First-principles data

| crystal | system | functional | single-atom (Einstein) wavenumber (stiffest axis, with all other atoms held) [cm-1] | single-atom (Einstein) wavenumber (middle axis, with all other atoms held) [cm-1] | single-atom (Einstein) wavenumber (softest axis, with all other atoms held) [cm-1] |
|---|---|---|---|---|---|
| elemental silicon-I | substitutional nitrogen impurity (N_{Si}), charge -1, C3v symmetry, atom: the defect's N, with 3 Si as neighbours | r2SCAN | 621 | 611 | 283 |